DFT results

Compound	Space group	Method	Result
AgAsO<sub>4</sub>	C2/c, no. 15	r2SCAN+U	density ρ 4.57 g/cm^3; decomposition energy (negative if stable) 56 meV per atom
Ni<sub>4</sub>MgO<sub>6</sub>	Cmcm, no. 63	DFT-r2SCAN	density ρ 5.90 g/cm^3; decomposition energy (negative if stable) 70 meV per atom; E<sub>coh</sub> per atom 4.81 eV/atom; density of states at the Fermi level 0.25 per eV per atom
NiNb2O6	P42/mnm	r2SCAN+U	density ρ 5.55 g/cm^3; decomposition energy (negative if stable) 30 meV per atom
BiAc<sub>4</sub>Te<sub>3</sub>	I4/mmm, no. 139	DFT-r2SCAN	density ρ 8.08 g/cm^3; decomposition energy (negative if stable) -3 meV per atom; E<sub>coh</sub> per atom 4.56 eV/atom; density of states at the Fermi level 0.51 per eV per atom
In<sub>6</sub>Ba<sub>4</sub>O<sub>13</sub>	Iba2, no. 45	DFT-r2SCAN	density ρ 6.61 g/cm^3; decomposition energy (negative if stable) 32 meV per atom; E<sub>coh</sub> per atom 4.78 eV/atom
InScS<sub>3</sub>	I4<sub>1</sub>/amd, no. 141	DFT-r2SCAN	density ρ 3.63 g/cm^3; decomposition energy (negative if stable) 28 meV per atom; E<sub>coh</sub> per atom 4.50 eV/atom
SnTe<sub>5</sub>	P2/m, no. 10	DFT-HSE06	density ρ 6.46 g/cm^3; decomposition energy (negative if stable) 78 meV per atom
ordered In<sub>0.25</sub>Ga<sub>0.75</sub>N	Cm, no. 8	DFT-r2SCAN	density ρ 6.37 g/cm^3; decomposition energy (negative if stable) 55 meV per atom; E<sub>coh</sub> per atom 4.22 eV/atom